Calculated properties

formula, space group, system, functional, remark, result
4H-SiC, P63mc, "O on C's site next to P on Si's site, 4H polytype, charge +1, on the Si site with 4 C at 1.88 to 1.89 Å and the C site with 4 Si at 1.88 to 1.90 Å, atom: C with 1 P at 1.85 Å and 3 Si at 1.87 to 1.91 Å, 1.9 Å from the defect", r2SCAN ΔSCF, such values missed their lab check, C 1s binding energy shift with respect to the corresponding site in the pristine bulk 0.75 eV; C 1s BE shift referenced to the mean over C sites in the pristine host 0.72 eV; C 1s initial-state CLS vs. the equivalent site in defect-free bulk 0.86 eV; core-hole screening component of the carbon 1s XPS chemical shift vs. the same crystallographic site in the defect-free crystal -0.11 eV
an extra Li atom in amorphous Ta36Si14N50, -, "relaxed from the largest voids, mean over sites", r2SCAN meta-GGA, not checked against measurements; a learned potential made the glass; the glass settled further at some sites, solution energy relative to bulk Li -1.14 eV
"otherwise H-covered Si(001)-2×1, with one Sb atom just under the site", -, "reaction Ge2H6(g) → GeH3* + GeH3* (dissociative adsorption) at the two atoms of one dimer (bare Si and bare Si), 2.36 nm² cell", transition-state theory on r2SCAN+rVV10, this method missed its lab check on barriers, "log10 k (s⁻¹) for barrier crossing from the adsorbed state, 800 °C 10.0; log10 k (s⁻¹) for barrier crossing from the adsorbed state, 1000 °C 10.4"
the aqueous half-reaction [CrO2Cl2(H2O)2] + 3 H⁺ + 3 e⁻ ⇌ [CrCl2(OH)(H2O)3], -, -, r2SCAN-D4/SMD//B3LYP-D4 with 12 explicit outer waters, the method's mean absolute error on like measurements is 0.30 V, standard electrode potential relative to the standard hydrogen electrode (SHE) 1.26 V
α-quartz SiO2, -, "boron-vacancy pair (B_Si–Va_O), total magnetic moment 0 μB for q = +1 and 1 μB for q = 0, metastable configuration at q = 0", r2SCAN meta-GGA, "one vibration describes it poorly; from an extrapolated curve; such barriers missed their lab check, and real ones can be far lower", "classical e⁻ capture barrier (CCD curve crossing, q_initial = +1) 0.17 eV; Eb (Marcus), electron capture, q = +1 0.05 eV; Marcus barrier for valence-band hole capture by the 0 charge state 0.10 eV"
gaseous NbBr3, -, -, r2SCAN-D4//PBE0-D3(BJ), -, spin-state splitting EBS-singlet − E_triplet 18.3 kJ/mol
Zr2Al2O7 glass, -, "reaction Al-O + NH3 → Al-NH2 + H-O of one molecule with one Al-O bond, for cleavage of one typical Al–O bond of length 1.78 Å, Al center bound to 5 O, departing O bound to 2 Al and 1 Zr, angles at O of 95° and 136° to the bond", transition-state theory on r2SCAN+rVV10, not checked against measurements; a learned potential made the glass; other bonds change too; the search is unsure in glasses with a metal; the attacked bond doesn't fully break; includes a lasting rearrangement of the glass; no tunnelling or back reaction, "log10 per-bond rate (s⁻¹, equilibrated with 1 bar of gas, 400 °C) -15.7; log10 per-bond rate (s⁻¹, equilibrated with 1 bar of gas, 900 °C) -7.1"
β-Ga2O3, -, "carbon-hydrogen pair (C_O–H_i), defect charge +1, O site with CN = 3, C1 point symmetry", HSE06 at r2SCAN's lattice, -, defect bond length d_H-O from a single-k-point calculation in the 80-site supercell 1.034 angstrom; H···O separation between the defect's hydrogen atom and the nearest acceptor it points towards in the 80-site cell with a single k-point 1.448 angstrom; defect bond length d_C-O from a single-k-point calculation in the 80-site supercell 1.571 angstrom
dangling bond of N3≡Ga• type near the GaN(0001)/HfO2 interface, -, "0.7 Å into the GaN from interface 1, the Ga face, (0001), of GaN against HfO2, total charge 0, reaction: Ga• + H2 → Ga-H + H", r2SCAN+rVV10, "one path at one site in one model; the end was held apart, and is no minimum; the released atom ends up bonded, not free; a doubtful saddle; no saddle lies above both ends; not checked against measurements", reverse barrier 0.00 eV
ordered Hf0.5Zr0.5O2, #7, "aluminum-carbon pair (Al_Zr–C_O), polar orthorhombic phase, Hf and Zr in alternate (001) planes, charge +3, on the O site with 2 Zr at 2.04 to 2.16 Å and 1 Hf at 2.13 Å, atom: C with 2 O at 1.29 to 1.31 Å and 1 Al at 1.96 Å, part of the defect", r2SCAN meta-GGA, -, ground-state Bader charge of C 1.04 e
monoclinic NbTe2, #12, "r2SCAN-relaxed structure, b < c < a", r2SCAN meta-GGA, "without dispersion, so weakly bound layers or chains may lie too far apart", "ρλ (constant λ, from direction-averaged σ) 42.7 ×10⁻¹⁶ Ω m²"
polar orthorhombic (Pca21) ZrO2 with Fe on 6.25% of the cation sites and compensating vacancies on 1.56% of the O sites, -, "stress-free, one quasi-random Zr30Fe2O63 cell, single domain, axis 1 the long one and 3 along the polarization as counted from fluorite", r2SCAN meta-GGA, not checked against measurements, elastic stiffness C44 73 GPa; elastic stiffness C55 66 GPa; elastic stiffness C66 102 GPa
Al2O3, -, "PKA on the O sublattice, structure: corundum, PKA coordination: 4 Al, cell: 190 atoms, temperature: 0 K, recoil angle to [11-20]: ~3°, angle from head-on to a bonded neighbor: 24°, impact parameter: 0.2 Å (O atom 4.8 Å ahead)", r2SCAN molecular dynamics, this method missed its lab check in oxides, TDE for any surviving defect 41.0 eV; threshold displacement energy for Frenkel pair formation (not necessarily involving the struck atom) 41.0 eV
V3PN, Cmcm, -, r2SCAN + Boltzmann transport, this method missed its lab check; the mean free path is too short for Boltzmann transport to be reliable, "phonon-limited electrical resistivity along a at 373 K 79.0 μΩ-cm; ρb(373 K), phonon-limited 122 μΩ-cm; ρph along the c axis at 373 K 66.1 μΩ-cm; orientationally averaged phonon-limited resistivity at 373 K 83.4 μΩ-cm"
monoclinic ZrO2, #14, "fluorine atom occupying an oxygen lattice site, O_3c site, defect charge +1, scattering by carriers omitted, directional average", r2SCAN + T-matrix and Boltzmann transport, this method missed its lab check on dopants that give free carriers; the defect's scattering is probably a little low; the host's anharmonic force constants fit less well than usual, "lattice thermal conductivity at 300 K for a defect concentration of 1 × 10¹⁷ cm⁻³ 10.8 W m-1 K-1; κph (T = 300 K, n_def = 1 × 10¹⁸ cm⁻³) 10.8 W m-1 K-1; κph (T = 300 K, n_def = 1 × 10¹⁹ cm⁻³) 10.7 W m-1 K-1; κL at 300 K with 1 × 10²⁰ defects/cm³ 10.4 W m-1 K-1; κph (T = 300 K, n_def = 1 × 10²¹ cm⁻³) 8.56 W m-1 K-1"
the reaction SiBr2Cl2* → SiBr2Cl* + Cl* on Si-terminated Mo5Si3(110), -, -, rev-vdW-DF2, -, "Cl–Si distance in the transition state, breaking bond 2.23 angstrom; absolute value of the transition-state imaginary frequency, frozen slab 68 1/cm; net Bader charge of the adsorbate at the transition state -0.28 e; zero-point energy correction to the forward activation energy -0.02 eV"
clean (110) surface of tungsten, -, "reaction SiH3(NiPr2) → SiH3* + NiPr2* (SiH3(NiPr2) = (diisopropylamino)silane), A = 1.13 nm² per cell", optB88-vdW//r2SCAN+rVV10, r2SCAN+rVV10 missed its lab check on barriers, surface reaction barrier starting from the adsorbed state 0.59 eV; ETS relative to the separated reactants -2.41 eV
"distorted, bare (100) slab of cubic TaN", -, "surface Ta atom (bonded to 5 N, and to C of the adsorbate; 0.5 Å below the adsorbate-free surface's top heavy atom) beside reacted acetic acid (split into C2H3O (on Ta) and OH (on Ta)), adsorption density 0.65 nm⁻²", r2SCAN+rVV10, "the thin slab distorts; the surface is metastable, as it has a lower form; other products may be lower", shortest Ta–N bond 2.22 angstrom; Ta-N bond length (max) 2.36 angstrom; interatomic distance of the Ta-C bond (substrate to adsorbate) 2.20 angstrom
H⁺ fragment ion production via e⁻ + RuH3 → RuH2 + H⁺ + 2e⁻ in the gas phase, -, -, B2GP-PLYP-D3(BJ)//ωB97X-D3(BJ), not checked against measurements, thermochemical threshold Eth(0 K) 16.03 eV
"a-SiOₓ (x = 1.5, Si44O66 model)", -, "reaction Si-Si + H2O → Si-OH + H-Si of one molecule with one Si-Si bond, reaction at one typical bond 2.31 Å long, with 1 O and 3 Si around the attacked silicon and 3 O and 1 Si around the outgoing one, whose remaining bonds lie 105°, 111° and 116° from the reacting bond", r2SCAN+rVV10, the glass is a bond-switching model; other bonds change too, ΔZPE‡ relative to the separated gas molecule and glass host -0.05 eV
gaseous InCl3(OH2), -, name: aquatrichloroindium, ωB97M-V//ωB97X-D3(BJ), -, In 5s contribution to the orbital occupied by the extra electron in the fragmented anion 41 %; Cl 3p contribution to the orbital occupied by the extra electron in the fragmented anion 32 %; In 5p contribution to the orbital occupied by the extra electron in the fragmented anion 20 %; portion of the attached electron's MO in the fragmented anion not spanned by the occupied free-atom shells 6 %; root-mean-square radius of the orbital occupied by the excess electron in the dissociated anion 2.1 angstrom
surface-bound AlH2(CH3) on aluminum-terminated θ-CuAl2(001), -, -, rev-vdW-DF2, this method missed its lab check on binding energies, adsorption free energy in the harmonic approximation at 200 °C and 10 Pa -0.57 eV; adsorption free energy in the harmonic approximation at 300 °C and 10 Pa -0.31 eV; adsorption free energy in the harmonic approximation at 400 °C and 10 Pa -0.05 eV
gaseous Hf(C11H19O2)4 (C11H19O2 has SMILES CC(C)C(=O)C=C([O-])CC(C)(C)C), -, "from the crystal with space group C2/c, 2 formula units per primitive cell", rev-vdW-DF2, -, total dipole moment 0.30 D; lowest harmonic vibrational frequency 6 1/cm; mean r(Hf–O) 2.175 angstrom
pre-reactive complex for the oxidative addition reaction Ru(CO)3 + CH4 → RuH(CH3)(CO)3 in the gas phase, -, total electron spin 0, ωB97M-V//ωB97X-D3(BJ), not checked against measurements, ΔH(298 K) relative to separated reactants -56.6 kJ/mol
"MoO2Cl2 on an initially clean TiO2(101) surface, anatase polymorph", -, "adsorbed without dissociation, 0.86/nm²", r2SCAN+rVV10, "not checked against measurements; partly dissociated, with a bond stretched by over 18%", adsorption energy (negative if bound) -1.69 eV
single Li atom adsorbed on a suspended 2H-MoTe2 monolayer, -, -, HSE06 hybrid DFT, the defect holds the carrier little better than the perfect sheet does; such values missed their lab check, ε(0/-1) − Ev 1.62 eV; Ec − ε(0/-1) -0.05 eV; (0/-1) transition level referenced to vacuum -3.60 eV
(100) surface of HfF4 with one extra HfF4 unit, -, "reaction Hf* + 4 F* + SiCl4(g) → HfF3Cl(g) + SiFCl3(g) at the added Hf atom (originally bonded to 6 F), surface area of 1.52 nm² per cell", rev-vdW-DF2//r2SCAN+rVV10, r2SCAN+rVV10 missed its lab check on which materials etch, overall energy of reaction per atom etched 1.11 eV
amorphous 2:1:1 indium-gallium-zinc oxide, -, "Ga atom (bonded to 4 O at 1.86 to 1.91 Å), quenched sample no. 2, free of defects", r2SCAN with semicore states, such values missed their lab check; a learned potential made the glass, ⁷¹Ga C_Q 23.1 MHz
CH3C(CH2)C(CH2)(CH3)O(a) → CH3C(CH2)(O)C(CH2)CH2(a) + H(a) on the Ru(10-11) facet, -, -, RPBE//rev-vdW-DF2, -, activation energy from the adsorbed reactant 0.47 eV
H⁺ fragment ion production via e⁻ + AlH(OH2) → Al(OH2) + H⁺ + 2e⁻ in the gas phase, -, -, CCSD(T)//ωB97X-D3(BJ), not checked against measurements; a structure keeps a stray imaginary mode, thermochemical threshold Eth(0 K) 16.71 eV
Si dangling-bond trap with three C back-bonds near the nitridated SiO2/4H-SiC interface on the polar faces, -, "0.7 Å into the 4H-SiC from interface 1, the Si face, (0001), of 4H-SiC against nitrided SiO2, total charge 0, reaction: Si• + HF → Si-F + H", RPBE, one path at one site in one model; the reactants have a lower arrangement; not checked against measurements, "initial-state energy on the reaction path, measured from the bare neutral dangling bond and isolated HF 0.53 eV"
amorphous In-Ga-Zn oxide (In:Ga:Zn = 1:3:2), -, "Ga atom (neighbours O at 1.88, 1.89 and 1.90 Å; H at 1.54 Å; nearest metal Ga at 3.01 Å; 1.54 Å from the defect) at an O vacancy holding two H (charge 0; as two H on metals; the missing O was bonded to 1 In, 1 Ga and 2 Zn; nearest metals Zn at 1.7 Å, Ga at 1.9 Å, Zn at 2.3 Å, In at 2.4 Å and Zn at 3.5 Å)", HSE06 ΔSCF on r2SCAN geometries, not checked against measurements; a learned potential made the glass, core-electron binding energy shift ΔCEBE of Ga 2p from the Ga mean in the defect-free film 0.55 eV